Calculated properties

Sr3GeO [Pnma]; r²SCAN+rVV10 shifted to the HSE06 gap; theoretical onset energy in excess of the band gap Eg: 0.05 eV; energy at which direct absorption first reaches 10 per micrometre: 1.37 eV; absorption coefficient at 589 nm from direct transitions: 26 per μm; ideal PCE at 0.5 μm absorber thickness (direct transitions only): 23.2 %
MgRu6Ga5 [Immm]; r²SCAN; second-order elastic constant C11: 342 GPa; second-order elastic constant C12: 144 GPa; second-order elastic constant C13: 108 GPa; second-order elastic constant C22: 280 GPa; second-order elastic constant C23: 149 GPa; second-order elastic constant C33: 340 GPa
C15b ZrCu5; r²SCAN; zirconium 4d occupation number per atom: 3.3; barycentre of the filled part of the Zr 4d band referenced to the Fermi energy: -2.78 eV; copper 3d occupation number per atom: 9.7; barycentre of the filled part of the Cu 3d band referenced to the Fermi energy: -3.31 eV
DyAlGe (dysprosium aluminum germanide) [No. 63]; r²SCAN; unscreened Drude plasma energy: 4.22 eV; smallest principal Drude plasma energy ħω_p: 3.37 eV; energy of the lowest plasmon mode: 15.61 eV; opaque-surface solar absorptance α_sol: 45 %; visible light transmittance of a 10 nm film: 21 %; width of the photon-energy range with hyperbolic dispersion: 0.00 eV
Cs3Pb2P7O21 [P-1]; r²SCAN; phosphorus 3p occupation number per atom: 1.2; DOS-weighted average of E − E_VBM over occupied P 3p states: -5.83 eV; oxygen 2p occupation number per atom: 5.0; DOS-weighted average of E − E_VBM over occupied O 2p states: -3.10 eV
LiTlPb2Br6 (lithium thallium lead bromide) [No. 146]; r²SCAN+rVV10; E above hull: 73 meV atom⁻¹; cohesive energy Ec: 3.02 eV atom⁻¹; density: 5.47 g cm⁻³; heat of formation with spin-orbit effects included: -1.041 eV atom⁻¹
Ni2Rh2Zn [C2/m]; r²SCAN; electric field gradient (EFG) Vzz at zinc nuclei: 2.10 ×10²¹ V/m²; asymmetry parameter η of the Zn EFG tensor: 0.57; magnitude of the Zn quadrupole coupling constant: 6.19 MHz; highest ν_NQR(Zn): 1.76 MHz
K2PbZr3O8 (potassium lead zirconium oxide) [No. 160]; r²SCAN; effective hole mass parallel to the ab plane: 6.2 mₑ; hole effective mass along the c axis: 0.93 mₑ